Task: estimate the r²SCAN result for Sr2Zn5Sn3 in P4mm.
Answer: electrons per atom (filled shells, Zn 3d) 10, band centre from the Fermi level (filled shells, Zn 3d) -7.59 eV, electrons per atom (filled shells, Sn 5s) 1.7, band centre from the Fermi level (filled shells, Sn 5s) -7.67 eV, electrons per atom (filled shells, Sn 5p) 3.9 and band centre from the Fermi level (filled shells, Sn 5p) -2.65 eV

Task: estimate the r²SCAN result for orthorhombic Nb1 Ru6 Ta5 in Immm, no. 71.
Answer: electrons per atom (filled shells, Ta 5d) 3.8, band centre from the Fermi level (filled shells, Ta 5d) -3.11 eV, electrons per atom (filled shells, Nb 4d) 4.2, band centre from the Fermi level (filled shells, Nb 4d) -2.25 eV, electrons per atom (filled shells, Ru 4d) 7.3 and band centre from the Fermi level (filled shells, Ru 4d) -2.98 eV

Q: What does r²SCAN give for cubic Al12 Mg16 Ta1 in I-43m, no. 217?
A: The electrons per atom (filled shells, Ta 5d) is 4.3, the band centre from the Fermi level (filled shells, Ta 5d) is -2.01 eV, the electrons per atom (filled shells, Al 3p) is 3.0 and the band centre from the Fermi level (filled shells, Al 3p) is -3.43 eV.

Q: What does r2SCAN+rVV10 give for rhombohedral Ba3 La3 Se8 Y1 in R-3m, no. 166?
A: The electrons per atom (filled shells, Se 4p) is 4.9 and the band centre from the Fermi level (filled shells, Se 4p) is -3.84 eV.

Task: estimate the r2SCAN+rVV10 result for rhombohedral Hf3 Sc1 Te8 in R-3m, no. 166.
Answer: electrons per atom (filled shells, Sc 3d) 1.8, band centre from the Fermi level (filled shells, Sc 3d) -1.92 eV, electrons per atom (filled shells, Hf 5d) 2.8, electrons per atom (filled shells, Te 5s) 1.8, band centre from the Fermi level (filled shells, Te 5s) -10.67 eV and electrons per atom (filled shells, Te 5p) 4.4

Q: What does r²SCAN give for orthorhombic Hf2 Ir1 Zr1 in Cmcm, no. 63?
A: The electrons per atom (filled shells, Hf 5d) is 3.0, the band centre from the Fermi level (filled shells, Hf 5d) is -2.13 eV, the electrons per atom (filled shells, Zr 4d) is 3.0, the band centre from the Fermi level (filled shells, Zr 4d) is -1.57 eV, the electrons per atom (filled shells, Ir 5d) is 7.9 and the band centre from the Fermi level (filled shells, Ir 5d) is -3.51 eV.

Task: estimate the r²SCAN result for tetragonal Ba1 In2 Mg1 Rh1 in P4/mmm, no. 123.
Answer: electrons per atom (filled shells, Ba 5p) 5.9, band centre from the Fermi level (filled shells, Ba 5p) -14.20 eV, electrons per atom (filled shells, Rh 4d) 8.6, band centre from the Fermi level (filled shells, Rh 4d) -2.69 eV, electrons per atom (filled shells, In 5s) 1.4 and band centre from the Fermi level (filled shells, In 5s) -5.58 eV

Task: estimate the r²SCAN result for monoclinic Ag3 F1 S1 in C2/m, no. 12.
Answer: electrons per atom (filled shells, Ag 4d) 9.8, band centre from the valence band top (filled shells, Ag 4d) -3.61 eV, electrons per atom (filled shells, S 3p) 4.9, band centre from the valence band top (filled shells, S 3p) -3.61 eV, electrons per atom (filled shells, F 2p) 5.7 and band centre from the valence band top (filled shells, F 2p) -4.13 eV

Q: What does r2SCAN+rVV10 give for triclinic C10H4Cl2N2S in P-1, no. 2?
A: The electrons per atom (filled shells, S 3p) is 3.2, the band centre from the valence band top (filled shells, S 3p) is -4.57 eV, the electrons per atom (filled shells, Cl 3p) is 5.0 and the band centre from the valence band top (filled shells, Cl 3p) is -4.09 eV.

Task: estimate the r²SCAN result for Sc6Ge2AsS3 in C2/m.
Answer: electrons per atom (filled shells, Sc 3d) 1.8, band centre from the Fermi level (filled shells, Sc 3d) -2.92 eV, electrons per atom (filled shells, Ge 4s) 1.4, band centre from the Fermi level (filled shells, Ge 4s) -8.53 eV, electrons per atom (filled shells, Ge 4p) 3.4 and band centre from the Fermi level (filled shells, Ge 4p) -2.00 eV

Task: estimate the r²SCAN result for monoclinic Gd5 O12 Pd2 in C2/m, no. 12.
Answer: electrons per atom (filled shells, O 2p) 4.8 and band centre from the Fermi level (filled shells, O 2p) -2.15 eV

Q: What does r2SCAN+rVV10 give for monoclinic Cu1 La1 Te2 in P21/c, no. 14?
A: The electrons per atom (filled shells, La 5d) is 2.0, the electrons per atom (filled shells, La 4f) is 0.2, the band centre from the valence band top (filled shells, La 4f) is -1.65 eV, the electrons per atom (filled shells, Cu 3d) is 9.8, the band centre from the valence band top (filled shells, Cu 3d) is -2.47 eV and the electrons per atom (filled shells, Te 5s) is 1.7.